Simulation summary

Task: estimate the PBE result for GaNbO4 [Cmmm] (+0.5% biaxial strain in the (001) plane).
Answer: lowest optical phonon at the zone centre (negative if imaginary) -62.22 cm⁻¹ and mean electronic relative permittivity 5.654

Q: What does PET-OMat-S (machine-learned potential) give for orthorhombic Ni3PdGeSi [Pmma]?
A: The lowest optical phonon at the zone centre (negative if imaginary) is -50.72 cm⁻¹.

Task: estimate the LDA result for hexagonal GaInSeTe [P-6m2].
Answer: lowest optical phonon at the zone centre (negative if imaginary) 19.36 cm⁻¹

Q: What does PBE give for GaInAsSb [Pmm2]?
A: The lowest optical phonon at the zone centre (negative if imaginary) is 49.92 cm⁻¹.

Task: estimate the PBE+D4 result for orthorhombic LiNaC2 [Imm2].
Answer: lowest optical phonon at the zone centre (negative if imaginary) 175.3 cm⁻¹

Task: estimate the MACE-MPA-0 (machine-learned potential) result for La2CoNiS6 [R-3].
Answer: lowest optical phonon at the zone centre (negative if imaginary) 81.34 cm⁻¹

Task: estimate the PET-OMAD-S (machine-learned potential) result for rhombohedral CuAg3Cl4 [R-3m].
Answer: lowest optical phonon at the zone centre (negative if imaginary) 24.97 cm⁻¹

Q: What does GFN1-xTB (tight binding) give for tetragonal SnSi3Ge4 [P-4m2] (+1.6% axial strain in the [001] direction)?
A: The lowest optical phonon at the zone centre (negative if imaginary) is 42.21 cm⁻¹.

Task: estimate the rVV10 result for trigonal MoWSTe3 [P3m1] (+2.4% axial strain in the [1-100] direction).
Answer: lowest optical phonon at the zone centre (negative if imaginary) 22.65 cm⁻¹

Q: What does MACE-MPA-0 (machine-learned potential) give for tetragonal MoHf3C2N2 [P4mm]?
A: The lowest optical phonon at the zone centre (negative if imaginary) is 88.89 cm⁻¹.

Q: What does SevenNet-l3i5 (machine-learned potential) give for orthorhombic Al2Co [Cmmm]?
A: The lowest optical phonon at the zone centre (negative if imaginary) is -96.05 cm⁻¹.

Task: estimate the MACE-MPA-0 (machine-learned potential) result for rhombohedral TiMg2SiO6 [R3].
Answer: lowest optical phonon at the zone centre (negative if imaginary) 218.2 cm⁻¹

Task: estimate the PET-MAD-S 1.6 (machine-learned potential) result for orthorhombic AlInAsSb [Pmm2] (biaxially strained by +1% in the (001) plane, cell otherwise fixed).
Answer: lowest optical phonon at the zone centre (negative if imaginary) 60.29 cm⁻¹

Task: estimate the MACE-MPA-0+D3(BJ) (machine-learned potential) result for a sheet of platinum dioxide (-0.8% in-plane biaxial strain).
Answer: lowest optical phonon at the zone centre (negative if imaginary) 484.3 cm⁻¹

Task: estimate the PBE result for orthorhombic In4PAs3 [Pmm2].
Answer: lowest optical phonon at the zone centre (negative if imaginary) 47.31 cm⁻¹

Q: What does Stillinger-Weber (force field) give for orthorhombic Cd3SeTe2 [Imm2]?
A: The lowest optical phonon at the zone centre (negative if imaginary) is 67.07 cm⁻¹.